HISS run on A-La2O3, Cr_La, net spin moment: 2 μB for charge +1, 3 μB for charge 0 (remark: from an extrapolated curve; such barriers missed their lab check, and real ones can be far lower) finished: classical capture barrier from the configuration-coordinate curves (electron capture at charge +1) = 0.17 eV
HSE06 run on O interstitial near the amorphous HfO2/amorphous SiO2 interface, located 1.0 Å from interface 2 within a-HfO2, at q = +2 bonded to 2 Hf + 1 O, at q = -2 bonded to 2 Hf + 1 Si (remark: one site in one model; a metastable level; the defect moves or rebonds away from this site; not converged with the cell's size; this method missed its lab check; includes rebonding) finished: vertical level above valence band of amorphous HfO2 (charge -1 to -2) = 4.03 eV, relaxation energy after the vertical transition (charge -1 to -2) = 2.14 eV, vertical level above valence band of amorphous HfO2 (charge -2 to -1) = 0.22 eV, relaxation energy after the vertical transition (charge -2 to -1) = 1.67 eV, mass-weighted displacement ΔQ between the charge states (-1/-2) = 18.7 amu^½ Å
RPBE//r2SCAN+rVV10 run on bare TiN(111), ending in Ti, etch step CF4(g) → CF3 (on 3 Ti) + F (on 3 Ti) (CF4 breaking its C-F bond), 0.93 nm² cell (remark: not checked against measurements; its electronic state is in doubt; r2SCAN+rVV10's magnetism here may be an artefact) finished: activation barrier (from the adsorbed state) = 0.92 eV, reverse barrier = 3.68 eV, overall barrier (largest rise from any state to a later one) = 1.00 eV
PBEsol on r2SCAN geometries run on MoSi2 (space group I4/mmm, no. 139), Be_Si (remark: not checked against measurements; may not be converged with the cell's size) finished: solution energy (against bulk Be and bulk Si) = 0.66 eV
harmonic transition-state theory on rev-vdW-DF2 run on AlH(CH3)2* dissociation to Al(CH3)2* and H* on the Al/Ir-terminated IrAl(110) surface with 15.6 preadsorbed Ir atoms per nm², lateral cell area: 1.02 nm² (remark: this method missed its lab check on clean surfaces' barriers; a bond is so stretched that an adsorbate may be little more than its pieces; a pose with a barely broken bond is lower; an adsorbed state may be short-lived; it may split as it lands) finished: log10 of the forward rate constant in s⁻¹ (200 °C) = 9.2, log10 of the forward rate constant in s⁻¹ (300 °C) = 9.9, log10 of the forward rate constant in s⁻¹ (400 °C) = 10.5
TASK run on O vacancy with 2 neighboring O replaced by 2 N, near the a-HfO2/a-In2O3 interface, d_int = 0.0 Å (in a-HfO2, from interface #1) (remark: one site in one model; shallow levels aren't counted; involves a charge at which two N have bonded as N2 or its anion; the defect moves or rebonds away from this site; includes a wider rearrangement of the stack; its depth differs with its charge) finished: stable charge with the Fermi level at the VBM of amorphous In2O3 = 6 e
r2SCAN+rVV10 run on fluorinated wurtzite ZnO(10-10) with 11.9 F per nm², F atom (in F6W; bonded to W, and to Zn of the surface; one of 3 alike) of reacted WF6 (split into F5W (on O and Zn) and F (on Zn)), adsorbate coverage of 0.75 per nm² (remark: the surface is metastable, as it has a lower form; other products may be lower) finished: bond length F-W = 1.98 Å, bond length F-Zn (to the surface) = 2.11 Å, height above the adsorbate-free surface's top heavy atom = -0.6 Å
rev-vdW-DF2 run on monolayer AlSe (GaSe type) on monolayer PtSe2, parallel-stacked, AbC AbbA, anion positions in capital letters, lowest plane first, strained to remove the lattice mismatch (remark: not checked against measurements) finished: valence band maximum relative to the vacuum above = -5.417 eV, conduction band minimum relative to the vacuum above = -4.261 eV
RPBE//rev-vdW-DF2 run on Si3H8 adsorbed on Ru/Si-terminated CsCl-type RuSi(110) precovered with 3.1 PF3 per nm², lateral cell area: 0.97 nm² (remark: the same calculation in rev-vdW-DF2 missed its lab check on clean surfaces; an adsorbate has partly split; it may split as it lands) finished: adsorption energy (negative if bound) = -0.30 eV, change in adsorption energy from the clean surface (positive if weaker) = 2.05 eV
HSE06 run on cubic Y2O3 (space group Ia-3, no. 206), H_i–Hf_Y complex, charge -1, spin 1/2, on the Y site with 6 O at a mean 2.28 Å, about C1 symmetry, nucleus: O with 4 Y at 2.21 to 2.30 Å, 2.25 Å from the atom with the most spin finished: isotropic ¹⁷O hyperfine coupling a = -14.6 MHz, axial ¹⁷O hyperfine coupling b (A∥ = a + 2b) = -3.39 MHz, net spin on the atom (in its Voronoi cell) = 0.064 electrons, net s spin on the atom (in its PAW sphere) = 0.002 electrons, net p spin on the atom (in its PAW sphere) = 0.013 electrons
LAK with a full core hole on r2SCAN geometries run on amorphous In-Zn mixed oxide with a molar In-to-Zn ratio of 1:3, O atom (neighbours Zn at 1.94 Å (which has 4 O), Zn at 1.95 Å (4 O), Zn at 1.98 Å (4 O), Zn at 2.10 Å (4 O)), pristine, quenched model 6, 1 eV broadening, energies calibrated against the measured ZnO peak (remark: such values missed their lab check; a learned potential made the glass) finished: onset of the O K-edge absorption (where the cross-section reaches 0.25 Mb) = 531.88 eV, centroid of the O K-edge absorption (over 528 to 548 eV) = 538.60 eV, peak energy of the O K-edge absorption (1st of 2 peaks) = 535.0 eV, peak energy of the O K-edge absorption (2nd of 2 peaks) = 536.7 eV
r2SCAN+rVV10 on rescaled PBEsol geometries run on Ni (space group Fm-3m, no. 225), (100) surface plane, non-reconstructed (remark: not checked against measurements) finished: work function = 5.1 eV [expt.: work function 4.84 eV (single crystal, (100) face)]
ωB97X-V run on the reactant complex of the gas-phase ligand exchange Ni(acac)2 + SiH2I2 → Ni(acac)I + SiH2IOC(CH3)(CHC(CH3)(O)), triplet; acac: acetylacetonate finished: Si-O distance (bond that the reaction forms) = 2.92 Å, Si-O Mayer bond order (bond that the reaction forms) = 0.05
binary-encounter-Bethe (BEB) theory on G0W0 levels//ωB97X-D3(BJ) run on gaseous dmamp, name: 1-dimethylamino-2-methyl-2-propoxyl radical (remark: not checked against measurements) finished: electron energy at the peak of the ionization cross section = 76 eV
r2SCAN run on diffusion of the pair of substitutional Mn and a vacancy on Ru sites along the Σ5 (310)[001] symmetric tilt grain boundary in CsCl-type RuAl (remark: not checked against measurements; a path might leave an antisite behind) finished: migration barrier (along [1-30]) = 4.06 eV, migration barrier in the easiest direction minus the bulk's = -0.75 eV, migration barrier in the easiest direction minus the bulk's, plus the segregation energy = -1.75 eV
RPBE run on C diffusion in fcc Ir (bulk) (remark: the same calculation in r2SCAN missed its lab check) finished: migration barrier of the interstitial C = 1.49 eV
RPBE run on an As dangling bond (backed by one As, one Ga and one In) near the interface of Al2O3 on As-terminated In0.5Ga0.5As(001), 1.4 Å into the In0.5Ga0.5As from interface 2, the lower As-terminated (001) face of In0.5Ga0.5As against Al2O3, total charge 0, reaction: As-H + HCl → As-Cl + H2 (remark: one path at one site in one model; not checked against measurements) finished: reaction energy from separated reactants to separated products = 0.56 eV
r2SCAN run on c-Si, Zn_Si–Ge_Si complex, net spin moment: 1 μB for charge -1, 0 μB for charge -2 finished: mass-weighted displacement ΔQ between the charge states (-1/-2) = 1.08 amu^½ Å, largest displacement of an atom between the charge states (-1/-2) = 0.06 Å
r2SCAN run on amorphous In-Zn mixed oxide with a molar In-to-Zn ratio of 2:1, O atom (of a hydroxyl; neighbours In at 2.07 Å (which has 5 O), In at 2.15 Å (6 O); H at 0.989 Å; 0.99 Å from the defect) at interstitial H (charge +1; as a hydroxyl; nearest metals Zn at 2.4 Å, In at 2.6 Å, In at 2.7 Å, In at 2.7 Å and Zn at 3.0 Å) (remark: not checked against measurements; a learned potential made the glass; includes a lasting rearrangement of the glass; without the cell's charged background, about 0.2 eV higher per unit of positive charge; with the core hole its sign may differ) finished: initial-state O 1s binding-energy shift (relative to its element's mean in the defect-free film) = 0.52 eV, initial-state O 1s binding-energy shift (relative to the same atom without the defect) = 0.96 eV
optB88-vdW//rev-vdW-DF2 run on the reaction 4 Ti(CH3)Cl3(g) + Al(CH3)3(g) → TiAl(s) + 3 TiCl4(g) + 7 CH3(g) (remark: this method missed its lab check, putting depositions too far uphill) finished: electronic reaction energy = 11.72 eV, reaction free energy with each gas at 1 bar (200 °C) = 8.21 eV, reaction free energy with each gas at 1 bar (300 °C) = 7.59 eV, reaction free energy with each gas at 1 bar (400 °C) = 6.98 eV
HSE06 run on fluorine substituting for oxygen in amorphous indium zinc oxide with In:Zn = 1:1, O site originally coordinated by three Zn at 1.97, 1.98 and 2.02 Å and one In at 2.21 Å (remark: a learned potential made the glass; not checked against measurements; one site in one model) finished: Fermi level, counted upwards from the conduction band minimum, at which the ion takes two electrons and parts into a neutral O vacancy and a distant ion (charge +1) = 1.26 eV
HSE06 + one-dimensional multiphonon theory run on zinc-blende CdTe, Mo_Cd, net spin moment: 2 μB for charge +2, 3 μB for charge +1 (remark: from an extrapolated curve; such values missed their lab check badly, and real capture can be far faster) finished: direct multiphonon capture cross-section at 300 K (hole capture at charge +1) = 6.9e-16 cm², direct multiphonon capture cross-section at 150 K (hole capture at charge +1) = 3.5e-16 cm², direct multiphonon capture cross-section at 450 K (hole capture at charge +1) = 8.5e-16 cm², direct multiphonon capture coefficient at 300 K (hole capture at charge +1) = 9.1e-09 cm³/s, activation energy of the capture cross-section near 300 K (hole capture at charge +1) = 0.02 eV
PBE0-D4//rev-vdW-DF2 run on solid Cd2(C7H14NS2)4 (C7H14NS2 has SMILES CC(C)N(C(=S)[S-])C(C)C), molecular crystal in the P21/c structure, primitive cell of 2 formula units (remark: the same calculation in rev-vdW-DF2 missed its lab check on differences between like compounds; melting and decomposition are ignored; this method overstates metal-organics' vapor pressures, on average over tenfold) finished: log10 of the vapor pressure in Pa (25 °C) = -9.7, log10 of the vapor pressure in Pa (225 °C) = 1.7, log10 of the vapor pressure in Pa (275 °C) = 3.3, log10 of the vapor pressure in Pa (325 °C) = 4.5, sublimation temperature at a vapor pressure of 1 Torr = 510 K
HSE06 run on C (space group Fd-3m), Mg on C's site next to a vacancy of C, charge -3, spin 1/2, about Ci symmetry, nucleus: C with 4 C at 1.53 to 1.55 Å, 4.45 Å from the atom with the most spin, mean of 2 alike finished: principal ¹³C hyperfine value (smallest in size) = 7.54 MHz, principal ¹³C hyperfine value (middle in size) = 7.57 MHz, principal ¹³C hyperfine value (largest in size) = 11.8 MHz, core-polarization part of the isotropic ¹³C hyperfine coupling = -1.30 MHz